Computed values

orthorhombic BAlN<sub>2</sub> (1 0 0) (Pmn2<sub>1</sub>), d<sub>slab</sub> = 12.7 Å by PET-MAD-S 1.6 (machine-learned potential) → surface energy σ 0.83 J m⁻²
orthorhombic RuCoIrNiSi<sub>8</sub> (Pmm2) by DFT (PBEsol) → electronic DOS in a window of about ±0.4 eV centered on the Fermi energy 0.357 states/eV per atom, highest phonon frequency at q = 0 for the cell used in the calculation 391.9 cm-1
tetragonal Si<sub>3</sub>CGe<sub>2</sub> (1 0 0) (I-4m2), d<sub>slab</sub> = 7.2 Å by DFT (PBEsol) → work function φ 4.73 eV
monoclinic PtPdSi<sub>2</sub> (P2<sub>1</sub>/m) by DFT (PBE) → electronic DOS in a window of about ±0.2 eV centered on the Fermi energy 0.249 states/eV per atom
hcp Ag (P63/mmc), (0001) surface, 14.4 Å film by SCC-DFTB (tight binding) → electronic DOS in a window of about ±0.2 eV centered on the Fermi energy 0.360 states/eV per atom
orthorhombic CoCuAl<sub>2</sub> (0 1 0) (Cmmm), d<sub>slab</sub> = 9.8 Å by DFT (PBE) → work function φ 4.38 eV
monoclinic In<sub>4</sub>Al<sub>2</sub>N<sub>4</sub>AsP (Cm) by SevenNet-0+D3(BJ) (machine-learned potential) → V/N 17.3 Å³ per atom
InGa3As2Sb2 (P3m1), neutral Sb-on-As antisite (next to 3 Ga and 1 In), under +1.6% of biaxial strain in the (0001) plane, 32-atom cell, from the pure elements by DFT-LDA (remark: doubtful: it includes the strain energy of another functional's geometry) → formation energy E<sub>f</sub> -0.17 eV
ordered BiSbSe<sub>0.5</sub>S<sub>0.5</sub>Te<sub>2</sub>, two-dimensional (2D) nanosheet by PBE+D3(BJ) → E<sub>vac</sub> − E<sub>CBM</sub> 4.46 eV
cubic BaSrZrSnO<sub>6</sub> (F-43m) by DFT (PBEsol) → V/N 14.1 Å³ per atom
IrO2 (P42/mnm) by DFT (PBE) → unit-cell parameter a 4.537 Å, c-axis length 3.183 Å; vs measured: a = 4.49, c = 3.14 Å (rutile)
monoclinic Cd<sub>3</sub>Zn<sub>3</sub>Se<sub>3</sub>Te<sub>2</sub>S (Cm) by DFT (PBE) → conduction-band effective mass 0.09 m₀
monoclinic ordered Ga<sub>0.4</sub>Al<sub>0.6</sub>As<sub>0.6</sub>Sb<sub>0.4</sub> (Cm), neutral V<sub>Sb</sub> center (next to 4 Al), supercell size: 30 atoms by DFT (PBEsol) (remark: doubtful: the moment doesn't fit the electron count, so bands are partly filled on this k-mesh) → calculated ε(lowest unoccupied) − ε(highest occupied) 0.000 eV
monoclinic ordered Sn<sub>0.5</sub>Ge<sub>0.5</sub>Se (P2<sub>1</sub>/m) by DFT-LDA → calculated direct gap E<sub>g</sub>,dir 0.703 eV
monoclinic ordered Hf<sub>0.5</sub>Ti<sub>0.5</sub>S<sub>2</sub> (C2/c), two-dimensional (2D) nanosheet, 1 monolayer by PBE+D3(BJ) (remark: doubtful) → conduction-band effective mass 0.60 m₀
rhombohedral ordered Hg<sub>0.4</sub>Zn<sub>0.6</sub>S<sub>0.8</sub>Se<sub>0.2</sub> (11-20) (R3m), d<sub>slab</sub> = 7.9 Å by DFT (PBE) (remark: doubtful: it includes the strain energy of another functional's geometry) → surface energy σ 0.26 J m⁻²